First-principles data

formula & case & method & remark & result \\
\hline
Ge & Al substitutional next to H in an interstitial position, experimental lattice constants, q = 0 & r2SCAN & such values missed their lab check; one k-point can split like atoms by about 0.3 eV & initial-state ΔBE(Ge 2p) vs. defect-free crystal (single atom at r = 4.3 Å from defect center) -0.08 eV; initial-state ΔE$_B$(Ge 2p), defective minus perfect crystal, for a single atom 4.4 Å from the defect centre (lower signed value of 2 site types there) -0.05 eV; initial-state ΔE$_B$(Ge 2p) w.r.t. perfect crystal (avg. of 2 atoms at r = 4.4 Å from defect center, higher-valued of 2 site types at this r) 0.05 eV; initial-state ΔBE(Ge 2p) vs. defect-free crystal (single atom at r = 4.5 Å from defect center) -0.05 eV; initial-state ΔBE(Ge 2p) vs. defect-free crystal (single atom at r = 5.8 Å from defect center) 0.06 eV \\
zinc-blende SiGe & O in an interstitial position next to O in an interstitial position, 0 charge state in the ordered alloy & r2SCAN & such values missed their lab check; one k-point can split like atoms by about 0.3 eV & initial-state ΔBE(Ge 2p) vs. defect-free crystal (single atom at r = 2.1 Å from defect center) 0.09 eV; initial-state ΔBE(Ge 2p) vs. defect-free crystal (single atom at r = 2.9 Å from defect center) -0.36 eV; initial-state ΔBE(Ge 2p) vs. defect-free crystal (single atom at r = 3.0 Å from defect center) -0.37 eV; initial-state ΔBE(Ge 2p) vs. defect-free crystal (single atom at r = 3.1 Å from defect center) 0.16 eV; initial-state Ge 2p core-level shift (CLS) in binding energy vs. pristine bulk, mean over 2 atoms 4.3 Å from the defect centre 0.01 eV; initial-state ΔBE(Ge 2p) vs. defect-free crystal (single atom at r = 5.6 Å from defect center) -0.25 eV \\